First-principles data

According to r²SCAN+rVV10, monoclinic Cd2Zn2TeSe3 (C2, No. 5) has an average self-force constant of Cd of 88 N/m, an average self-force constant of Zn of 94 N/m, an average self-force constant of Te of 128 N/m and an average self-force constant of Se of 126 N/m.
According to r²SCAN+rVV10, CsRbVS3 (C2/m) has a per-axis rms displacement of Cs atoms from equilibrium at 0 K of 0.050 Å, a per-axis rms displacement of Rb atoms from equilibrium at 0 K of 0.055 Å, a per-axis rms displacement of V atoms from equilibrium at 0 K of 0.046 Å and a per-axis rms displacement of S atoms from equilibrium at 0 K of 0.063 Å.